Crystal; System; Theory; Remark; Highest occupied level of the slab's upper half (relative to vacuum) [eV]; Lowest unoccupied level of the slab's upper half (relative to vacuum) [eV]
initially bare α-Al2O3(1-102), after adsorbing 12.3 HF per nm²; 1.22 nm² cell; r²SCAN+rVV10; a rebuilt layer, which a real surface needn't reach; -8.05; -1.86